Simulation summary

Fe2Co (I4/mmm) by EAM (force field) -> average volume per atom 11.5 Å³/atom
(001) CaNiIn2 surface (No. 63), 11.3 Å thin film by HSEsol -> mean density of states in a window of roughly ±0.2 eV centred on E_F 0.528 states/eV per atom